DFT results

According to r²SCAN+rVV10, hexafluoroacetylacetone (enol form) adsorbed on clean MgO(100) (molecularly adsorbed at 0.71 per nm²) (remark: at best metastable, as a reacted form is lower in r2SCAN+rVV10; a bond of the surface opens) has a shortest bond from adsorbate C to surface Mg of 2.39 Å, a shortest bond from adsorbate F to surface Mg of 2.26 Å, a shortest bond from adsorbate O to surface Mg of 2.08 Å and a shortest bond from adsorbate C to surface O of 1.45 Å.